{"formula": "AlN", "case": "Sc_Al-B_Al associate, C1-symmetric defect with net charge 0", "xc": "r2SCAN", "average B–N bond length over 3 bonds to the defect B [Å]": 1.655, "net μ_spin [Bohr magnetons]": 0}